First-principles data

[r²SCAN] (100)-oriented TbPt2Si surface (Pnma, #62), terminated by Tb over Si: E_surf = 1.58 J/m2
[r²SCAN] scheelite-type BaMoO4 (I41/a), (001) surface, ending in 2 O over BaMo: E_surf = 0.44 J/m2
[r2SCAN+rVV10] (100)-oriented UTeSe surface (Pnma, #62), terminated by Te over Se: E_surf = 0.83 J/m2
[r²SCAN] Ba3Si2B6O16 (P-1), (011) surface, ending in O over BO2: E_surf = 0.65 J/m2
[r²SCAN] (10-1)-oriented α-copper pyrophosphate surface, terminated by O over O (out of CuO), O (out of PO), P (out of PO), Cu (out of CuO) and O: E_surf = 0.56 J/m2
[r²SCAN] (001)-oriented YbHCl surface (P4/nmm, #129), terminated by Cl over Yb: E_surf = 0.14 J/m2
[r2SCAN+rVV10] (10-1)-oriented ammonium heptafluoroprotactinate surface (P21/c, #14), terminated by F over F: E_surf = 0.31 J/m2
[r²SCAN] (100)-oriented BaZnPF surface (P4/nmm, #129), terminated by BaZnPF over BaZnPF: E_surf = 0.68 J/m2
[r²SCAN] strontium sulfoapatite (Sr10(PO4)6S), (01-11) slab, terminated by O over Sr and O: E_surf = 0.80 J/m2
[r²SCAN] (11-20)-oriented thallium(I) arsenate surface (P63, #173), terminated by Tl over TlO: E_surf = 0.18 J/m2
[r²SCAN] (110)-oriented EuSi6 surface (Cmcm, #63), terminated by 2 Si over Eu: E_surf = 0.71 J/m2
[r²SCAN] (111)-oriented Ta3W surface (Cmmm, #65), terminated by half a plane of W over Ta: E_surf = 3.02 J/m2
[r²SCAN] (10-10)-oriented NiAs-type molybdenum mononitride surface, terminated by N over 2 Mo: E_surf = 2.01 J/m2
[r²SCAN] (01-18)-oriented Ti4CN3 surface (R-3m, #166), terminated by Ti4CN3 over Ti4CN3: E_surf = 1.57 J/m2
[r²SCAN] (001)-oriented inverse spinel magnesium gallate surface (P4122, #91), terminated by half a plane of Ga over MgGaO4: E_surf = 1.38 J/m2
[r²SCAN] CrV3Se6 (P-1), (2-11) surface, ending in 3 Se over CrV3: E_surf = 0.48 J/m2
[r2SCAN+rVV10] C3H3F3NNaO3S (Pnma), (100) surface, ending in HF over 2 F: E_surf = 0.08 J/m2
[r²SCAN] MgPd3Al2 (P4/mmm), (001) surface, ending in half a plane of Mg over Pd: E_surf = 1.49 J/m2
[r²SCAN] Ba3HfSn2O9 (P-3m1), (01-12) surface, ending in half a plane of O over BaSnO, 2 O and BaHfO: E_surf = 1.30 J/m2
[r2SCAN+rVV10] potassium oxopentachloromolybdate(V) (Pnma, #62), (100) slab, terminated by half a plane of Cl over Cl: E_surf = 0.25 J/m2
[r²SCAN] (100)-oriented cesium surface (Im-3m, #229), terminated by half a plane of Cs over Cs: E_surf = 0.09 J/m2
[r²SCAN] (103)-oriented EuRu2Ge2 surface (I4/mmm, #139), terminated by Ru over Ge: E_surf = 1.42 J/m2
[r²SCAN] (110)-oriented Sr3Tl5 surface (Cmcm, #63), terminated by Tl over Sr: E_surf = 0.58 J/m2
[r²SCAN] (11-22)-oriented Zr5Sb3S surface (P63/mcm, #193), terminated by Sb over 2 Zr: E_surf = 1.04 J/m2